Calculations on the gas-phase dissociative electron attachment e⁻ + C6H5I → Ph⁻ + I (parent molecule: iodobenzene) with B2GP-PLYP-D3(BJ)//ωB97X-D3(BJ) (remark: not checked against measurements) yield a thermochemical threshold energy at 0 K of 1.84 eV.